Calculated properties

O (Cmcm) | r2SCAN+D3(BJ) | computed E_gap 1.3 eV
orthorhombic Ca3CdS4 (Pmmm, No. 47) | evGW0@r2SCAN | computed E_gap 3.7 eV
rhombohedral OZr3 (R-3c, No. 167), +1% equibiaxial strain in (11-20) | vdW-DF2 | computed E_gap 0.0 eV
tetragonal Cl5CsFTcTl (P42mc, No. 105) | HISS (remark: doubtful: the run may have ended in a false, metastable or unconverged electronic or spin state) | computed E_gap 0.0 eV
triclinic C4N5S3 (P-1, No. 2), pressure: 1 GPa | HSE12s | computed E_gap 0.0 eV
fcc Kr | DFT (LDA) | computed E_gap 6.8 eV [expt.: band gap 11.7 eV (solid, 20 K, optical absorption)]
trigonal Cd2HgSe3 (P3m1, No. 156), same cell size and shape as Cd2HgS3 | LDA (VWN) | computed E_gap 0.0 eV
rhombohedral Nb7Ni (R-3m, No. 166), -1% axial strain in the [11-20] direction | hybrid DFT (HSE06) | computed E_gap 0.0 eV